DFT results

1. hydroxylated monoclinic HfO2 (-111) facet with 2.3 terminal OH and 2.3 μ-OH groups per nm², C atom (bonded to 3 F and C; one of 2 alike) of intact adsorbed hexafluoroacetylacetone (enol), 0.76 nm⁻² coverage: r2SCAN+rVV10 (remark: at best metastable, as a reacted form is lower; a bond of the surface opens) min. C-F bond distance 1.33 Å, largest bonded C–F distance 1.35 Å, interatomic distance between bonded C atoms 1.56 Å, z coordinate relative to the highest non-hydrogen atom of the slab without adsorbate 1.5 Å
2. bare CoSi2(111), ending in a Si-Co-Si trilayer, C atom (bonded to 3 F and C) of intact adsorbed CF3COOH, coverage 0.91 per nm²: r2SCAN+rVV10 (remark: at best metastable, as a reacted form is lower) min. C-F bond distance 1.33 Å, largest bonded C–F distance 1.35 Å, interatomic distance between bonded C atoms 1.53 Å, z coordinate relative to the highest non-hydrogen atom of the slab without adsorbate 2.8 Å
3. AlN(0001) with 75% NH2 and 25% NH3 on the top-layer Al sites, C atom (in C4HF5; bonded to 2 F and C, and to N of the surface) of reacted hexafluorobutadiene (split into C4HF5 (with H from the slab, on N) and F (with no bond to the surface)), 1.00 nm⁻² coverage: r2SCAN+rVV10 (remark: the slab has an unscreened polarization field; other products may be lower) min. C-F bond distance 1.39 Å, largest bonded C–F distance 1.42 Å, interatomic distance between bonded C atoms 1.60 Å, interatomic distance of the C-N bond (adsorbate to substrate) 1.37 Å, z coordinate relative to the highest non-hydrogen atom of the slab without adsorbate 1.2 Å
4. α-cristobalite SiO2(101) slab with single (Q3) silanols at a coverage of 4.9 nm⁻², C atom (in C2F4; bonded to 2 F and C, and to O of the surface) of reacted C2F4 (turned into C2HF4O (with OH from the slab, on Si)), 0.61 nm⁻² coverage: r2SCAN+rVV10 (remark: other products may be lower) min. C-F bond distance 1.35 Å, largest bonded C–F distance 1.37 Å, interatomic distance between bonded C atoms 1.53 Å, interatomic distance of the C-O bond (adsorbate to substrate) 1.36 Å, z coordinate relative to the highest non-hydrogen atom of the slab without adsorbate 1.2 Å
5. Si(100)-p(2×2) (clean, buckled dimers), C atom (bonded to 3 F and C; one of 2 alike) of intact adsorbed hexafluoroacetylacetone (enol), 0.85 nm⁻² coverage: r2SCAN+rVV10 min. C-F bond distance 1.34 Å, largest bonded C–F distance 1.35 Å, interatomic distance between bonded C atoms 1.51 Å, z coordinate relative to the highest non-hydrogen atom of the slab without adsorbate 3.2 Å
6. clean (110) surface of NiAl, C atom (bonded to 3 F and C; one of 2 alike) of intact adsorbed hexafluoroacetylacetone (enol), 1.08 nm⁻² coverage: r2SCAN+rVV10 min. C-F bond distance 1.34 Å, largest bonded C–F distance 1.35 Å, interatomic distance between bonded C atoms 1.52 Å, z coordinate relative to the highest non-hydrogen atom of the slab without adsorbate 3.0 Å
7. clean α-Al2O3(0001), C atom (bonded to 2 F and 2 C; one of 4 alike) of intact adsorbed octafluorocyclobutane, 0.73 nm⁻² coverage: r2SCAN+rVV10 min. C-F bond distance 1.33 Å, largest bonded C–F distance 1.34 Å, interatomic distance between bonded C atoms 1.57 Å, z coordinate relative to the highest non-hydrogen atom of the slab without adsorbate 4.5 Å
8. Ru(0001), with a quarter layer of O in hcp hollows (2×2), C atom (bonded to 2 F and C, and to Ru of the surface) of intact adsorbed hexafluorobutadiene, coverage 0.99 per nm²: r2SCAN+rVV10 (remark: at best metastable, as a reacted form is lower; a bond of the surface opens) min. C-F bond distance 1.36 Å, largest bonded C–F distance 1.38 Å, interatomic distance between bonded C atoms 1.51 Å, interatomic distance of the C-Ru bond (adsorbate to substrate) 2.10 Å, z coordinate relative to the highest non-hydrogen atom of the slab without adsorbate 0.9 Å
9. (100)-oriented Si0.5Ge0.5 in the 2×1 dimer reconstruction with one chemisorbed H at every dimer atom, C atom (in C2H2F3O2; bonded to 3 F and C) of reacted CF3COOH (turned into C2H2F3O2 (with H from the slab, on Si)), 0.82 nm⁻² coverage: r2SCAN+rVV10 (remark: one random arrangement of the alloy; other products may be lower) min. C-F bond distance 1.34 Å, largest bonded C–F distance 1.35 Å, interatomic distance between bonded C atoms 1.53 Å, z coordinate relative to the highest non-hydrogen atom of the slab without adsorbate 3.4 Å
10. clean (110) surface of RuAl, C atom (bonded to 3 F and C) of intact adsorbed CF3COOH, 1.00 nm⁻² coverage: r2SCAN+rVV10 min. C-F bond distance 1.33 Å, largest bonded C–F distance 1.36 Å, interatomic distance between bonded C atoms 1.52 Å, z coordinate relative to the highest non-hydrogen atom of the slab without adsorbate 3.2 Å
11. bare m-ZrO2(-111) surface, C atom (in C4F4; bonded to 2 F and C, and to O of the surface) of reacted hexafluorobutadiene (split into C4F4 (on O and Zr) and 2 × F (on Zr)), 0.75 nm⁻² coverage: r2SCAN+rVV10 (remark: other products may be lower) min. C-F bond distance 1.33 Å, largest bonded C–F distance 1.48 Å, interatomic distance between bonded C atoms 1.48 Å, interatomic distance of the C-O bond (adsorbate to substrate) 1.35 Å, z coordinate relative to the highest non-hydrogen atom of the slab without adsorbate 0.9 Å